Simulation summary

Formula & Symmetry & Functional & Remark & Formation energy from the elements [eV per atom] \\
\hline
LaAuSe$_2$ & Pc, monoclinic & MS2 & doubtful: it includes the strain energy of another functional's geometry & -1.2 \\